Computed values

optPBE-vdW predicts that Te_Ge in cubic antiperovskite Ca3GeO (substitution level 1/8) (remark: doubtful: the k-mesh, or the interpolation on it, may be too coarse) has a substitution energy of -0.4 eV.

r²SCAN+rVV10 predicts that double perovskite CoFeLa2O6 (space group R-3, no. 148) has a highest spin moment of any atom of 3.870 μB.

HSE06 gives Cl_F (next to 6 K) in K2FrF3 (space group P-3m1, no. 164) (dopant: Cl, 8.33%) a cell length a of 4.067 angstrom, a cell length c of 9.993 angstrom, an average bond length at the dopant site (6 nearest neighbors) of 2.967 angstrom and a relative change in mean atomic volume of 5.247 %.

PBEsol+DMFT gives 1T-palladium ditelluride a maximum long-time d-shell magnetic moment in the paramagnetic phase of 0.027 μB and a largest unscreened (instantaneous) d-shell local moment of 0.818 μB.